First-principles data

crystal  space group  system  theory  remark  result
C7 Pb1 Si4  Amm2, #38  -  DFT-LDA  doubtful: it includes the strain energy of another functional's geometry  enthalpy of formation 1.15 eV atom⁻¹
Pb2CdS3  I4/mmm  -  GGA-PBEsol  -  bulk modulus B0 57 GPa
ilmenite-type MgGeO3  -  -1.5% [1-100] uniaxial strain, lateral dimensions fixed  r2SCAN meta-GGA  -  elastic strain energy 2.991 meV/atom; applied uniaxial stress (σ > 0 for tension) -5.998 GPa
infinite-layer SrCuO2  P4/mmm, #123  -  RPA@r2SCAN  -  enthalpy of formation -1.91 eV atom⁻¹
Ba1 K2 Mn1 O8 V2  P-3m1, #164  +1% biaxial strain parallel to (11-20)  r2SCAN meta-GGA  -  largest local magnetic moment (spin contribution) 4.466 μ_B; elastic strain energy 1.119 meV/atom; average of the two in-plane principal stresses (tension taken as positive) 1.400 GPa
C3 Cr2 Ta2  C2/m, #12  -  GGA-PBEsol  -  ΘD (elastic) 589.8 K
Cd2 Hg1 S2 Te1  Cm, #8  -  PET-OMat-S (machine-learned potential)  without LO-TO splitting  maximum zone-center phonon frequency (no LO-TO splitting) 261 1/cm
Se8 Ti1 Zr3  P-43m, #215  -  MACE-MPA-0 (machine-learned potential)  -  lowest zone-centre optic mode frequency (negative when imaginary) 47.95 1/cm
As1 F1 Sr2  R-3m, #166  -  HSE06 hybrid DFT  doubtful: the cell is unstable against strain in DFT  single-crystal elastic constant C11 55.12 GPa; single-crystal elastic constant C12 36.70 GPa; single-crystal elastic constant C13 19.54 GPa; single-crystal elastic constant C33 31.67 GPa; single-crystal elastic constant C44 14.88 GPa
Ga2 Nb3  P4/mbm, #127  lattice fixed to that of Hf3Ga2  HSE03  -  calculated E_gap 0.00 eV
Al7 Ni1 Pt2 Ru4  C2/m, #12  -  GGA-PBEsol  -  enthalpy of formation -0.83 eV atom⁻¹
S7 Se1 Sn3 Ti1  R3m, #160  -  B1WC  -  calculated E_gap 1.32 eV
Al1 Co1 Pt4 Ru2  P4/mmm, #123  -  r2SCAN meta-GGA  not the ground state  density of states N(E) averaged over approximately EF ± 0.2 eV 0.792 states/eV per atom; degree of spin polarisation around EF -0.35 %; largest local magnetic moment (spin contribution) 2.267 μ_B
Y2CuAgSe4  C2/m  C2/m order with 100% unlike pairs  MACE-MPA-0 (machine-learned potential)  -  shear modulus (VRH average) 19.60 GPa; modulus of elasticity (Hill average) 51.41 GPa; highest Γ-point phonon frequency of the simulation cell 203.5 1/cm; energy relative to the ordered Pm structure 3.224 meV/atom; Hill-averaged Poisson ratio 0.312; polycrystalline longitudinal sound velocity 3.614 km/s
N8 Si5 Zr1  F-43m, #216  -  GGA-PBEsol  -  calculated density 4.431 g/cm^3; ⟨dNN⟩ 1.860 Å; a-axis lattice constant 8.017 Å; average Zr-site bond length (4 nearest neighbors) 1.976 Å
Ba1 Si1 Te3  C2/m, #12  -  HSE06 hybrid DFT  -  calculated density 4.974 g/cm^3; ⟨dNN⟩ 2.699 Å; a-axis lattice constant 12.55 Å; unit-cell edge length b 10.20 Å; lattice parameter c 5.738 Å; cell angle beta (conventional cell) 94.58 deg
Lu3O4At  P4/mmm  -  LC-ωPBE  -  calculated E_gap 7.98 eV
As1 C2 Cl4 N3  Cmcm, #63  -  rVV10  -  bulk modulus B0 14 GPa
Pt3 Rh3 Ti2  R-3m, #166  -  r2SCAN meta-GGA  -  density of states N(E) averaged over approximately EF ± 0.2 eV 0.566 states/eV per atom
Ni4 Pt1 Zn1  Cmmm, #65  spins antiparallel between neighbouring (001) planes  r2SCAN-L  -  density of states N(E) averaged over approximately EF ± 0.2 eV 1.599 states/eV per atom; largest local magnetic moment (spin contribution) 0.000 μ_B
Cu4 Hg5 Mn1  P4/mmm, #123  -  r2SCAN meta-GGA  -  density of states N(E) averaged over approximately EF ± 0.2 eV 0.284 states/eV per atom; degree of spin polarisation around EF -10.92 %; largest local magnetic moment (spin contribution) 4.136 μ_B
Au1 K2  P6/mmm, #191  -  GGA-PBEsol  -  cell volume per atom 32.0 Å³/atom
Ir2 Pb5  C2/c, #15  lattice fixed to that of Ir2In5  OFR2  -  density of states N(E) averaged over approximately EF ± 0.4 eV 0.528 states/eV per atom
Ni1 Pr1 Rh1 Sb1 Sn1  P4/nmm, #129  -  WC  -  total magnetic moment per atom 0.43 Bohr magnetons per atom
Ge3 Nb5  I4/mcm, #140  -  HSE06 hybrid DFT  -  density of states N(E) averaged over approximately EF ± 0.4 eV 0.346 states/eV per atom
InGaAl5N7  R3m  -  r2SCAN+SOC  -  harmonic mean of the directional hole effective masses 0.776 mₑ
As6 B1 In5  Pm, #6  +1% biaxial strain parallel to (001)  r2SCAN meta-GGA  -  a-axis lattice constant 7.319 Å; unit-cell edge length b 4.212 Å; lattice parameter c 10.18 Å; calculated density 5.477 g/cm^3; ⟨dNN⟩ 2.463 Å; shortest center-to-vertex distance in the In coordination polyhedron 2.584 Å
Al1 La2 Lu1 O6  Pm, #6  uniaxial strain ∥ [001]: -1%  WC  doubtful  harmonic mean of the directional hole effective masses 1.950 mₑ
Au3 Li3 Mn2  Pmmm, #47  -  HSE06 hybrid DFT  not the ground state  calculated E_gap 0.00 eV
alpha-P3N5  C2/c  -  SCAN  -  calculated direct gap Eg,dir 4.391 eV
TiV2CN2  I4/mmm  -  DFT-LDA  -  density of states N(E) averaged over approximately EF ± 0.4 eV 0.634 states/eV per atom
C1 Ge1 Y3  Pm-3m, #221  -  TM  -  density of states N(E) averaged over approximately EF ± 0.2 eV 0.438 states/eV per atom